Q: What does LDA on r2SCAN+rVV10 geometries give for a free-standing (010) slab of antipolar orthorhombic (Pbca) Hf0.5Zr0.5O2 with 2 cation layers (Miller indices referred to a 10.0 × 5.2 × 5.1 Å cell, alternating Hf and Zr planes, clean surface) (remark: not checked against measurements)?
A: The bulk energy of the parent phase with respect to monoclinic P21/c bulk is 26.8 meV per cation.

Task: estimate the ωB97X-D3(BJ) result for gaseous AsOBr⁺ (doublet, cation of: bromooxoarsenic).
Answer: net atomic charge of arsenic in the Hirshfeld scheme 0.78 e, net atomic charge of oxygen in the Hirshfeld scheme -0.03 e, net atomic charge of bromine in the Hirshfeld scheme 0.25 e, As Hirshfeld spin population 0.01, O Hirshfeld spin population 0.82 and Br Hirshfeld spin population 0.17

Q: What does transition-state theory on optB88-vdW//r2SCAN+rVV10 give for tetrakis(dimethylamido)hafnium adsorbed on a full inhibitor layer of (dimethylamino)trimethylsilane (bound by SiMe3(NMe2) + H* → SiC3H9* + C2H7N; 3.0 per nm²) on hydroxylated monoclinic ZrO2(-111), with 4.5 bridging OH per nm² (1.33 nm² cell, gas at 10 Pa) (remark: not checked against measurements; with estimated vibrations)?
A: The log₁₀ of the equilibrium fractional surface coverage of the undissociated molecule at 250 °C, reactions excluded is -7.3.

Q: What does transition-state theory on rev-vdW-DF2//r2SCAN+rVV10 give for the reaction [C5H4N]* + HfCl4 → Cl* + [C5H4N]HfCl3* at a full inhibitor layer of pyridine (bound by pyridine → C5H4N* + ½ H2; 4.6 per nm²) on bare Mo(110) surface (surface cell area 1.54 nm², p = 10 Pa) (remark: not checked against measurements; with estimated vibrations)?
A: The Arrhenius activation energy for reaction from the adsorbed state (250 °C) is 0.84 eV, the common logarithm of the forward reaction rate coefficient (per second, from the adsorbed state) at 250 °C is 5.0, the common logarithm of the rate coefficient for the reverse process (per second) at 250 °C is 5.2 and the lg(rf / s⁻¹) per site, reverse reaction excluded, T = 250 °C is -6.1.

Task: estimate the r2SCAN+rVV10 result for wurtzite GaN alloyed with La at 8.33% of the cation sites ((0001) film, +2% biaxial strain, one Ga44La4N48 SQS).
Answer: mean qB(Ga) 1.64 e, mean qB(La) 1.87 e and mean qB(N) -1.66 e

Q: What does HSE06 on r2SCAN geometries give for an O atom (bonded to 3 In; to 4 In without the defect; 1.98 Å from the defect) at an O vacancy holding two H (charge +2; as one H on metal and a hydroxyl; the missing O was bonded to 3 In and 1 Zn; nearest metals In at 2.0 Å, Zn at 2.1 Å, In at 2.3 Å, In at 2.7 Å and Ga at 3.1 Å) in a-In–Ga–Zn–O with cation ratio In:Ga:Zn = 4:2:3 (remark: such values missed their lab check; a learned potential made the glass)?
A: The ¹⁷O quadrupole coupling constant (C_Q) is -1.52 MHz.

Q: What does optB88-vdW//rev-vdW-DF2 give for the reaction SiClCH2CHCH2* → SiCH2CHCH2* + Cl* on Si-terminated IrSi(011) (axes b < a < c) (remark: the same calculation in rev-vdW-DF2 missed its lab check; the saddle has no imaginary mode on a rigid slab)?
A: The ETS − EIS, with the adsorbed reactant as initial state is 0.45 eV.

Q: What does ωB97M-V//ωB97X-D3(BJ) give for gaseous MoO2Cl(OiPr) (name: chloro(isopropoxo)dioxomolybdenum) (remark: the ion is at best metastable)?
A: The ΔE_relax (cation, neutral geometry → cation geometry) is -0.78 eV.